Q: What does optB88-vdW//rev-vdW-DF2 give for the reaction Mo(CO)6* + O* → Mo(CO)5* + CO2* on Mo(321) precovered with 10.8 O per nm² (1.67 nm² surface supercell) (remark: the same calculation in rev-vdW-DF2 missed its lab check on clean surfaces' barriers; an adsorbed state may be short-lived; the barrier may be too high, as the path starts above the reactants' lowest state)?
A: The transition-state energy relative to the separately adsorbed reactants is 3.96 eV.

Task: estimate the r²SCAN+rVV10//rev-vdW-DF2 result for the surface step Rh(CH2CHCHCH2)* + O* → Rh* + CH2CHCH(CH2)O* on the Rh(100) surface (remark: the same calculation in rev-vdW-DF2 missed its lab check; an earlier saddle may be higher).
Answer: transition-state energy relative to the separately adsorbed reactants 1.93 eV

Task: estimate the r²SCAN+rVV10//rev-vdW-DF2 result for the MoF2* + H* → MoF* + HF* step on the (110) facet of tetragonal-phase MoSi2 with Mo/Si termination (remark: the same calculation in rev-vdW-DF2 missed its lab check; the saddle is only one stage's, and another may be higher; DFT didn't follow the whole path).
Answer: transition-state energy relative to the separately adsorbed reactants 1.61 eV

Q: What does optB88-vdW//rev-vdW-DF2 give for the reaction Ru(Me-amd)2(CO)2* + O* → Ru(CH3NC(CH3)NCH2)(Me-amd)(CO)2* + OH* on Ru(0001) precovered with 5.0 O per nm² (1.59 nm² cell, Me-amd: N,N'-dimethylacetamidinate) (remark: the same calculation in rev-vdW-DF2 missed its lab check on clean surfaces' barriers)?
A: The transition-state energy relative to the separately adsorbed reactants is 1.46 eV.

Task: estimate the rev-vdW-DF2 result for the conversion of adsorbed CH3C(O)O and adsorbed oxygen into adsorbed CH2C(O)O and adsorbed OH on Ir(100) (remark: this method missed its lab check; the barrier may be too low, as DFT didn't follow the whole path; a lower minimum lies just before the saddle).
Answer: transition-state energy relative to the separately adsorbed reactants 1.21 eV

Task: estimate the RPBE//rev-vdW-DF2 result for the reaction Ni(Me-amd)2* + H* → Ni(Me-amd)* + HMe-amd* on Al-terminated Ni2Al3(10-11) (HMe-amd: N,N'-dimethylacetamidine, Me-amd: N,N'-dimethylacetamidinate) (remark: the saddle is only one stage's, and another may be higher; a lower path, on which other bonds change too, may exist; the barrier may be far too high, as the path may not begin at the reactant's lowest pose; DFT didn't follow the whole path).
Answer: transition-state energy relative to the separately adsorbed reactants 1.74 eV